Compound; Space group; Case; Method; Remark; Result
La2Co3NiSi4; #115; neutral nickel-on-cobalt antisite (Ni_Co) (site 1 of 3), 30-site supercell; r²SCAN; -; "average outward displacement of the defect's nearest neighbors 0.039 Å; greatest distance moved by any host atom 0.043 Å"
Hf2Ta2NbC5; #139; -; GGA-PBEsol; -; V/N 11.4 A^3/atom
D022 VAl3; I4/mmm; Re substituting for V, 1 in 9; HSE06; -; DOS within ~0.4 eV of EF 0.178 states/eV per atom
YSc3Cu4; P4/mmm; Hf substituting for Sc (site 1 of 3), 1 in 12; r2SCAN+SOC; doubtful: it includes the strain energy of another functional's geometry; substitutional energy 0.36 eV
Co2PtTe4; I41/amd; -; HSE06; -; DOS within ~0.4 eV of EF 0.305 states/eV per atom
Cu4Zn2TiGeS8; #6; -; r²SCAN; doubtful; electron effective mass m* 1.85 m_0
gunningite (H2ZnSO5); -; neutral zinc vacancy (V_Zn), 36-site supercell; mBEEF; doubtful: the moment doesn't fit the electron count, so bands are partly filled on this k-mesh; "theoretical largest energy gap near the Fermi level 5.831 eV; theoretical energy gap between occupied and unoccupied states 0.000 eV"
Zr6Ru5Pd(001) slab; #71; 6.9 Å thin film; HISS; -; electron work function 4.29 eV
Sc4InN3; P63/mmc; V substituting for Sc (3-fold site), 1 in 24; HSE06; doubtful: it includes the strain energy of another functional's geometry; substitutional energy 2.02 eV
CsICl6(11-20) slab; #166; 15.0 Å thin film; HSEsol; -; theoretical minimum direct band gap 3.089 eV
Sc4FeGa3(110) slab; #123; 11.3 Å thin film; r²SCAN; -; γ_surf 1.55 J/m²
Hf3SSe3Te2; #156; chlorine on the sulfur site (Cl_S), on 1 of 4 sublattice sites; HSE06+D3(BJ); -; substitutional energy 0.56 eV
Hf3Ti2C2N3; Imm2; -; HSE12; -; DOS within ~0.2 eV of EF 0.225 states/eV per atom
Zn4STe3; #8; -; GGA-PBEsol; -; "Voigt–Reuss–Hill shear modulus 25.93 GPa; polycrystalline Young's modulus (Hill) 67.24 GPa; Poisson's ratio νH in the Hill approximation 0.296"
orthorhombic Mo2C; -; chlorine on the carbon site (Cl_C), on 1 of 8 sublattice sites; rMGGAC; -; DOS within ~0.4 eV of EF 0.577 states/eV per atom
Nb2VC2; P4/mbm; -; LAK; -; formation energy -0.36 eV/atom